DFT results

gaseous Ga(OSiMe3), name: (trimethylsiloxo)gallium
functional: ωB97M-V//ωB97X-D3(BJ)
remark: not checked against measurements
adiabatic ionization potential: 8.82 eV

gaseous PCl3, name: phosphorus trichloride
functional: CCSD(T)//ωB97X-D3(BJ)
remark: not checked against measurements
adiabatic ionization potential: 9.79 eV
EA_ad: 1.27 eV
anion vertical detachment energy: 3.76 eV

gaseous NiCl2(C2H4), name: dichloro(ethylene)nickel
functional: CCSD(T)//ωB97X-D3(BJ)
remark: not checked against measurements; spin-contaminated
adiabatic ionization potential with rearrangement of the cation: 9.27 eV

gaseous LaFCl2, name: dichlorofluorolanthanum
functional: PBE0-D3(BJ)//ωB97X-D3(BJ)
remark: not checked against measurements
adiabatic ionization potential: 9.82 eV
vertical electron affinity (VEA): 1.20 eV
EA_ad: 1.22 eV
anion vertical detachment energy: 1.42 eV

gaseous ZrCl3(PMe3), name: trichloro(trimethylphosphine)zirconium
functional: ωB97M-V//ωB97X-D3(BJ)
remark: not checked against measurements
adiabatic ionization potential: 5.96 eV

gaseous GeOBr2, name: dibromooxogermanium
functional: r2SCAN-D4//ωB97X-D3(BJ)
remark: not checked against measurements
adiabatic ionization potential: 9.94 eV
vertical electron affinity (VEA): 1.36 eV
EA_ad: 2.74 eV
anion vertical detachment energy: 3.68 eV

gaseous AsH2(OiPr), name: isopropoxyarsine
functional: CCSD(T)//ωB97X-D3(BJ)
remark: not checked against measurements; the ion is at best metastable
adiabatic ionization potential: 8.94 eV
EA_ad: -0.33 eV
anion vertical detachment energy: 0.94 eV

gaseous CuCl(C2H4), name: chloro(ethylene)copper
functional: r2SCAN-D4//ωB97X-D3(BJ)
remark: not checked against measurements; the double hybrid and the other functionals disagree
adiabatic ionization potential: 9.32 eV

gaseous Co(CO)2(NO), name: dicarbonyl(nitrosyl)cobalt
functional: r2SCAN-D4//ωB97X-D3(BJ)
remark: not checked against measurements
adiabatic ionization potential: 8.10 eV
vertical electron affinity (VEA): 1.58 eV
EA_ad: 2.05 eV
anion vertical detachment energy: 2.44 eV

gaseous SF5Cl, name: chloropentafluorosulfur
functional: ωB97M-V//ωB97X-D3(BJ)
adiabatic ionization potential: 11.84 eV
EA_ad: 2.65 eV

gaseous GaBr2(py), name: dibromo(pyridine)gallium
functional: ωB97M-V//ωB97X-D3(BJ)
remark: not checked against measurements
adiabatic ionization potential: 5.95 eV

gaseous GaClI2, name: chlorodiiodogallium
functional: B2GP-PLYP-D3(BJ)//ωB97X-D3(BJ)
remark: not checked against measurements
adiabatic ionization potential: 9.53 eV
EA_ad: 2.01 eV

gaseous TiCl4(PH3), name: tetrachloro(phosphine)titanium
functional: B2GP-PLYP-D3(BJ)//ωB97X-D3(BJ)
remark: not checked against measurements; DFT may falsely share the charge between the ion's pieces
IE_ad (cation made up of loosely associated fragments): 9.30 eV

gaseous Mn(CO)2, name: dicarbonylmanganese
functional: B2GP-PLYP-D3(BJ)//ωB97X-D3(BJ)
remark: this method's mean absolute error is over its lab check's limit; spin-contaminated
adiabatic ionization potential: 6.50 eV

gaseous Zn(hmds), name: (bis(trimethylsilyl)amido)zinc
functional: ωB97M-V//ωB97X-D3(BJ)
remark: not checked against measurements
adiabatic ionization potential: 7.30 eV

gaseous CFCl3, name: trichlorofluoromethane
functional: ωB97M-V//ωB97X-D3(BJ)
remark: not checked against measurements
IE_ad (cation made up of loosely associated fragments): 11.15 eV
adiabatic electron affinity with substantial bond lengthening in the anion: 0.82 eV
VDE of the anion (substantial bond elongation): 2.95 eV

gaseous CF3CCCF2
functional: ωB97M-V//ωB97X-D3(BJ)
remark: not checked against measurements
adiabatic ionization potential: 8.57 eV

gaseous MoS2, name: molybdenum disulfide
functional: CCSD(T)//ωB97X-D3(BJ)
remark: not checked against measurements; spin-contaminated
adiabatic ionization potential: 7.98 eV
anion vertical detachment energy: 2.93 eV

gaseous AuI2, name: gold diiodide
functional: B2GP-PLYP-D3(BJ)//ωB97X-D3(BJ)
remark: not checked against measurements; a ground state's spin is unsure
adiabatic ionization potential: 8.84 eV

gaseous Ga(C5Me5), name: (pentamethylcyclopentadienyl)gallium
functional: ωB97M-V//ωB97X-D3(BJ)
remark: not checked against measurements; a structure keeps a stray imaginary mode
adiabatic ionization potential: 7.16 eV

gaseous SiHBrI, name: bromoiodosilyl radical
functional: B2GP-PLYP-D3(BJ)//ωB97X-D3(BJ)
adiabatic ionization potential: 7.45 eV

gaseous Ga, name: gallium atom
functional: ωB97M-V//ωB97X-D3(BJ)
remark: not checked against measurements
adiabatic ionization potential: 5.92 eV

gaseous TaF3(NHtBu), name: (tert-butylamido)trifluorotantalum
functional: ωB97M-V//ωB97X-D3(BJ)
remark: not checked against measurements
adiabatic ionization potential: 6.27 eV

gaseous C2F3, name: trifluorovinyl radical
functional: r2SCAN-D4//ωB97X-D3(BJ)
remark: a ground state's spin is unsure
adiabatic ionization potential: 9.71 eV